1. TaCo₄Ag (space group F-43m): DFT (PBEsol) density of states N(E) averaged over approximately E_F ± 0.4 eV 1.291 states/eV per atom, spin polarization near the Fermi level -46.49 %, highest spin magnetic moment among all atomic sites 0.836 μB
2. NaCl-type RuH, Fe_Ru defect, substituted fraction x = 1/16: r2SCAN meta-GGA ΔE_sub -0.10 eV
3. V2MnSi6 (space group C222): DFT (PBEsol) net magnetization 0.07 Bohr magnetons per atom
4. RbBrCl₂ (space group R-3m), I_Br defect, substituted fraction x = 1/12: SevenNet-0 (machine-learned potential) ΔE_sub -0.12 eV
5. CuBiSF₂(110) (space group Cmcm), 14.7-Å-thick slab: PET-OMAD-S (machine-learned potential) E_surf 0.31 J/m2
6. ScPd₄Ga₂Al(10-10) (space group R-3m), 3.8-Å-thick slab: DFT (PBEsol) density of states N(E) averaged over approximately E_F ± 0.2 eV 0.525 states/eV per atom
7. Ca₃Mg₅C₁₆ (space group Fmmm): DFT-LDA theoretical bandgap 1.79 eV
8. BaAl2Se2Te2 (space group Cccm), neutral Al vacancy, 28-atom cell, from the pure elements: HSE06 hybrid DFT formation energy E_f 3.95 eV
9. YSc₂GaC (space group P4/mmm): r2SCAN meta-GGA cell length a 4.507 Å, cell parameter along the c axis 4.807 Å, crystallographic density D_x 4.431 g cm⁻³, mean distance to the closest neighbouring atom 2.470 Å, average bond length from Ga to its 12 closest atoms 3.259 Å
10. Cd2HgSeTe2 (space group C2), neutral Se vacancy, 24-atom cell: DFT-LDA theoretical energy gap between occupied and unoccupied states 0.000 eV
11. Mg₂TiAu₃(110) (space group P4/mmm), 6.7-Å-thick slab: r2SCAN meta-GGA density of states N(E) averaged over approximately E_F ± 0.2 eV 0.556 states/eV per atom, highest spin magnetic moment among all atomic sites 1.099 μB
12. ZnHf₂O₅ (space group Cmcm): DFT (PBEsol) (remark: doubtful) directionally averaged hole effective mass (harmonic mean) 2.710 m_e
13. TiMnRhCo(110) (space group F-43m), 6.3-Å-thick slab: r2SCAN meta-GGA (remark: doubtful) theoretical bandgap 0.00 eV
14. MnCo₃Ga₂ (space group P-3m1): r2SCAN meta-GGA cell length a 4.027 Å, cell parameter along the c axis 9.893 Å
15. PbPo (space group Fm-3m), (001) surface, 13.1 Å film: DFT (PBEsol) ionization energy 4.52 eV
16. Cs₂AgCl(001) (space group Cmcm), 19.5-Å-thick slab: r2SCAN+D3(BJ)-ATM+SOC (remark: doubtful: it includes the strain energy of another functional's geometry) E_surf 0.24 J/m2